Q: What does r2SCAN+rVV10 on rev-vdW-DF2 geometries give for an ordered monolayer of the carboxylic acid C13H26O2 (R-COOH → RCOO* + H*, R = dodecyl, H* on a surface anion) on bare tetragonal SrTiO3(001), SrO-ended (Γ = 4.95 molecules nm⁻², 3/cell) (remark: not checked against measurements; includes a rearrangement of the surface)?
A: The reaction energy per molecule (from the uncoated surface and the gas, negative if favourable) is -3.11 eV.

Q: What does optB86b-vdW give for a stack of MoS2, WS2 and MoS2 (bottom to top) in AbA BcB CbC stacking (sites lettered from the bottom, anions in capitals, strained to a common lattice) (remark: not checked against measurements; this method probably binds layers somewhat too strongly)?
A: The interlayer binding energy (per interface) is 25.11 meV/Å².

Task: estimate the LAK with a full core hole on r2SCAN geometries result for an O atom (neighbours Zn at 1.97 Å (which has 5 O), Zn at 2.02 Å (4 O), Zn at 2.05 Å (4 O), Zn at 2.15 Å (5 O)) in amorphous In-Zn oxide (In:Zn = 1:5) (defect-free, quenched sample 3, 1 eV broadening, energy scale calibrated to ZnO's measured peak) (remark: not checked against measurements; a learned potential made the glass).
Answer: peak cross-section of the O K-edge absorption (1st of 3 peaks) 1.00 Mb, peak cross-section of the O K-edge absorption (2nd of 3 peaks) 0.58 Mb and peak cross-section of the O K-edge absorption (3rd of 3 peaks) 0.54 Mb

Task: estimate the transition-state theory on HSE06-D3(BJ)//r2SCAN+rVV10 with a ωB97M-V cluster correction result for the reaction O-BH2* + H2O → O-BH(OH)* + H2 (co-reactant's ligand exchange; following O-H* + BH3 → O-BH2* + H2; the grafted B is bonded to one O of the surface) on α-cristobalite SiO₂(101) with a single-silanol density of 4.9 nm⁻² (1.63 nm² supercell) (remark: r2SCAN+rVV10 missed its lab check on barriers).
Answer: log10 of the rate constant of crossing the barrier in s⁻¹ (from the adsorbed state, 300 °C) 4.4 and log10 of the rate constant of crossing the barrier in s⁻¹ (from the adsorbed state, 400 °C) 5.6

Task: estimate the PBE0-D3(BJ)/SMD//B3LYP-D4 result for the aqueous-phase scission of the Si-O linkage by H₂PO₄⁻ in the Si(CH₃)₂(OH)-OSiH₃ cluster representing an organosilicate low-κ dielectric (3 additional explicit water molecules, 1 M etchant, associative mechanism) (remark: this method missed its lab check).
Answer: Gibbs energy barrier at 25 °C (largest rise from the reactants or any minimum reached first) 97.6 kJ/mol and log10 of the Eyring rate per bond in s⁻¹ (25 °C, 1 mol/L of etchant) -4.3

Task: estimate the r2SCAN+rVV10 on rescaled r2SCAN geometries result for O bound to the Ti vacancy in Ti₂CN in I4₁/amd, tetragonal (5 Ti adjacent to O, host C shifted off the ideal sites, including the cost of creating the vacancy, O supplied by H₂O with H₂ evolution, pure Ti as reference for the removed atom) (remark: not checked against measurements).
Answer: solution energy (without zero-point energy) 4.71 eV and solution energy (with zero-point energy from r2SCAN) 4.48 eV

Task: estimate the harmonic transition-state theory on r2SCAN+rVV10//rev-vdW-DF2 result for the elementary step CH₃CH(CH₃)OH* ⟶ CH₃CH(CH₃)O* + H* on a Ru(0001) surface precovered with 2,4-dimethylpentadienyl (C7H11) at 1.3 nm⁻² (1.59 nm² cell, dmpd: 2,4-dimethylpentadienyl) (remark: the same calculation in rev-vdW-DF2 missed its lab check on clean surfaces' barriers; any barrier to entering the layer is left out; may be too fast, as any rise to the separated fragments isn't counted).
Answer: log10 of the reaction probability per collision from the gas (300 °C, if the layer doesn't block it) -0.1

Task: estimate the LAK ΔSCF on r2SCAN geometries result for an O atom (of a hydroxyl; neighbours Ga at 1.86 Å (which has 4 O), In at 2.11 Å (6 O); H at 0.986 Å; 0.99 Å from the defect) at interstitial H (charge -1; as a hydroxyl; nearest metals Ga at 2.2 Å, Ga at 2.4 Å, In at 2.7 Å, In at 3.0 Å and Ga at 3.2 Å) in non-crystalline In-Ga oxide of metal composition In:Ga = 1:5 (remark: a learned potential made the glass; metals trap two of the electrons, and in HSE06 such forms are almost never as stable as charge +1; includes a lasting rearrangement of the glass; without the cell's charged background, about 0.2 eV higher per unit of positive charge).
Answer: core-level O 1s binding-energy shift (relative to its element's mean in the defect-free film) 0.76 eV

Q: What does harmonic transition-state theory on optB88-vdW//rev-vdW-DF2 give for the splitting of surface-bound Ni(CH₂CHCH₂)₂ into surface-bound Ni(CH₂CHCH₂)(CH₂CHCH) and H on the Al/Ni-terminated (110) face of NiAl already carrying 22.4 adsorbed nickel atoms per square nanometer (surface cell area 0.94 nm²) (remark: the same calculation in rev-vdW-DF2 missed its lab check on clean surfaces' barriers; the surface itself rearranges; may be too fast, as any rise to the separated fragments isn't counted)?
A: The log10 of the reaction probability per collision from the gas (300 °C) is 0.0.

Q: What does r2SCAN+rVV10 on rescaled r2SCAN geometries give for F trapped at a vacancy of W in WSi2 in I4/mmm (F next to 1 Si, including the vacancy's formation, F taken from F2 gas, removed W referred to the pure element) (remark: not checked against measurements; vacancy energies converge slowly with the cell's size in this crystal)?
A: The solution energy (without zero-point energy) is 1.47 eV and the solution energy (with zero-point energy from r2SCAN) is 1.51 eV.

Task: estimate the r2SCAN result for one carbon atom introduced into the amorphous Ru₇₂B₂₈ structure (one cell, most favorable site, Ru–2.01/2.02/2.04/2.08/2.09/2.28 Å) (remark: a learned potential made the glass).
Answer: Bader charge of C -0.75 e, rough partial volume of C 5.3 Å³ and largest displacement of a host atom (one of B) 0.66 Å

Q: What does r2SCAN-D4/SMD//B3LYP-D4 give for the combined attack of HF and H₃O⁺ on a GeH(SiH₃)₂-OH cluster representing SiGe with Ge–O bond rupture in aqueous medium (with 3 extra water molecules treated explicitly, 1 mol L⁻¹ preassembled etchant, via an associative pathway) (remark: this method missed its lab check)?
A: The Gibbs energy of the first transition state relative to the separated reactants (Ge-F forms and H transfer, 25 °C) is 16.1 kJ/mol, the Gibbs energy of the intermediate relative to the separated reactants (adduct, 25 °C) is 10.2 kJ/mol and the Gibbs energy of the product complex relative to the separated reactants (25 °C) is 8.6 kJ/mol.

Task: estimate the r2SCAN+rVV10 result for the reaction S-S + H2O → S-OH + H-S of one molecule with one S-S bond in GeS₂ in non-crystalline form (at a representative 2.06 Å bond whose attacked S binds 1 S and 1 Ge and whose leaving S binds 1 S and 1 Ge at 102° to the bond) (remark: this method missed its lab check on reaction energies; a learned potential made the glass).
Answer: reaction energy (from the free gas and the empty glass, negative if favourable) 0.62 eV

Task: estimate the rev-vdW-DF2//r2SCAN+rVV10 result for the etch step CCl4(g) → CCl3 (near the surface, with no covalent bond to it) + Cl (on 1 Zn), where the CCl3 is held as a cation (CCl4 breaking its C-Cl bond) on adsorbate-free zinc-blende ZnS(110) surface (1.22 nm² surface cell) (remark: not checked against measurements).
Answer: adsorption energy before reaction (negative if bound) -0.41 eV and reaction energy (from the separated reactants to the product) 0.45 eV

Task: estimate the r2SCAN result for chlorine substituting for aluminum at the coincidence interface of NiAl(110) with N-terminated wurtzite-type AlN(000-1) (solute replacing the most compressed Al atom, one per 0.93 nm², 8:11 surface-cell coincidence, 12.4° rotation, strain on AlN 3.7% and -2.7%) (remark: not checked against measurements; an idealized interface, with no sites tried inside the AlN).
Answer: segregation energy from a substitutional site in bulk NiAl (negative if bound) -2.47 eV

Task: estimate the HSE06 result for an yttrium substitutional on zirconium in monoclinic zirconia in P2₁/c, monoclinic (defect charge 0, electron spin 1/2, point symmetry ~C1) (remark: a lower, rearranged state exists).
Answer: net spin on all the O atoms 1.04 electrons, net spin on all the Y atoms -0.01 electrons and net spin on all the Zr atoms -0.04 electrons

Q: What does PBE0-D3(BJ)//ωB97X-D3(BJ) give for the gas-phase ligand exchange TaF5 + Ga(CH3)3 → Ta(CH3)F4 + Ga(CH3)2F (remark: not checked against measurements)?
A: The reaction enthalpy at 298 K is 33.3 kJ/mol.

Q: What does r2SCAN+rVV10 give for perovskite BaZrO3 with 1 Nb for Zr and 1 N for O in 8 formula units (lowest arrangement found, stress-free, space group P4) (remark: not checked against measurements)?
A: The largest displacement of O from its ideal site is 0.07 Å and the largest displacement of N from its ideal site is 0.09 Å.

Task: estimate the r2SCAN+rVV10 + spin-orbit coupling result for S on As's site in free-standing monolayer arsenene (buckled honeycomb) (remark: such values missed their lab check).
Answer: transition level above valence band (+1/0) 0.50 eV, transition level below conduction band (+1/0) 1.29 eV, transition level relative to the vacuum level (+1/0) -5.04 eV, transition level above valence band (0/-1) 1.54 eV, transition level below conduction band (0/-1) 0.26 eV and transition level relative to the vacuum level (0/-1) -4.01 eV

Q: What does harmonic transition-state theory on r2SCAN+rVV10//rev-vdW-DF2 give for the elementary step AlH(CH₃)₂Cl* + RuCl₃* → Ru(CH₃)Cl₃* + AlH(CH₃)Cl* on Al/Ru-terminated RuAl(110) (remark: the same calculation in rev-vdW-DF2 missed its lab check on barriers; only an estimate, as no saddle converged; the slab's lower magnetic state isn't used)?
A: The log10 of the forward rate constant in s⁻¹ (200 °C, per site at unit coverages) is 10.6, the log10 of the forward rate constant in s⁻¹ (300 °C, per site at unit coverages) is 11.0, the log10 of the forward rate constant in s⁻¹ (400 °C, per site at unit coverages) is 11.3 and the log10 of the backward rate constant in s⁻¹ (300 °C, per site at unit coverages) is 0.9.

Q: What does r2SCAN give for fluorine at an interstitial site complexed with a lithium substitutional on gallium in wurtzite gallium nitride (total magnetic moment 0 μB for q = +1 and 1 μB for q = 0) (remark: the same atoms are lower as another defect; the spin is unsure; may be a broken-symmetry spin state; one charge would lose its carrier to a band; this method missed its lab check)?
A: The transition level above valence band (+1/0) is -0.05 eV and the transition level below conduction band (+1/0) is 2.42 eV.

Task: estimate the harmonic transition-state theory on optB88-vdW//rev-vdW-DF2 result for Al(CH₃)₂Cl(ads) → Al(CH₃)Cl(ads) + CH₃(ads) on IrAl(110) (Al/Ir termination, Al precoverage 3.9 nm⁻²) (surface cell area 1.02 nm²) (remark: the same calculation in rev-vdW-DF2 missed its lab check on clean surfaces' barriers; the saddle is mainly another motion than the bond's breaking; may be too fast, as any rise to the separated fragments isn't counted; further bonds break past the saddle).
Answer: log10 of the reaction probability per collision from the gas (300 °C) 0.0

Q: What does r2SCAN give for an O atom (bonded to 2 In and 1 Zn at 1.87 to 2.09 Å) in non-crystalline In-Zn oxide of metal composition In:Zn = 2:1 (quenched sample no. 6, free of defects) (remark: such values missed their lab check; a learned potential made the glass; the sign means little, as η is near 1)?
A: The quadrupole coupling C_Q of ¹⁷O is -4.01 MHz and the field-gradient asymmetry η is 0.99.

Q: What does HSE06 give for Ga on Al's site next to Zn on Al's site in α-Al2O3 in R-3c (charge 0, spin 1/2, about C1 symmetry, nucleus: O with 4 Al at 1.87 to 2.01 Å, 2.52 Å from the atom with the most spin) (remark: HSE06, which gave the structure, may spread the hole too far)?
A: The principal ¹⁷O hyperfine value (smallest in size) is 4.10 MHz, the principal ¹⁷O hyperfine value (middle in size) is 4.18 MHz, the principal ¹⁷O hyperfine value (largest in size) is -52.5 MHz and the core-polarization part of the isotropic ¹⁷O hyperfine coupling is 15.7 MHz.